First-principles data

Within r²SCAN+rVV10, the reaction 1/2 Cl2(g) → Cl(surface) on initially clean In$_{0.5}$Ga$_{0.5}$As(110) after adsorption of 5.5 Cl atoms per nm² (A = 1.46 nm² per surface cell) (remark: this method missed its lab check on metals; a rebuilt layer, which a real surface needn't reach; the alloy is an ordered stand-in) is found to have a ΔE$_{r}$ averaged over coverage from 0 to this value of -1.96 eV and a mean ΔE$_{rxn}$ from 4.1 nm⁻² up to this coverage of -2.10 eV.
Within r²SCAN+rVV10, the reaction OH(surface) + HBr(g) → Br(surface) + H2O(g) on GaN(0001) with a mixed termination of 75% Ga–OH and 25% Ga–H$_{2}$O, after Br replaces 8.6 × 10¹⁴ OH per cm² (A = 1.05 nm² per surface cell) (remark: not checked against measurements; a rebuilt layer, which a real surface needn't reach; the polar slab has an unscreened field; the starting surface has a lower form) is found to have a ΔE$_{r}$ averaged over coverage from 0 to this value of -0.34 eV and a mean ΔE$_{rxn}$ from 5.7 nm⁻² up to this coverage of 0.21 eV.
The reaction 1/2 O2(g) → O(surface) on initially unpassivated 4H-SiC(11$\bar{2}$0) with 22.4 nm⁻² adsorbed O (A = 1.07 nm² per surface cell) was studied in rev-vdW-DF2//r²SCAN+rVV10 (remark: r2SCAN+rVV10 missed its lab check on metals; a lower structure may exist; a rebuilt layer, which a real surface needn't reach), where its ΔE$_{r}$ averaged over coverage from 0 to this value equals -3.51 eV and its mean ΔE$_{rxn}$ from 14.9 nm⁻² up to this coverage equals -2.83 eV.
Within HSE06//r²SCAN+rVV10, the reaction OH(surface) + HF(g) → F(surface) + H2O(g) on α-quartz SiO2(10-10) with 7.6 vicinal silanols per nm², after replacing 0.8 OH per nm² by F (A = 1.31 nm² per surface cell) (remark: not checked against measurements) is found to have a ΔE$_{r}$ averaged over coverage from 0 to this value of -0.17 eV.